First-principles data

Calculations on Pb2CdSnS4 (R-3m) with LDA yield a V/N of 23 Å^3/atom.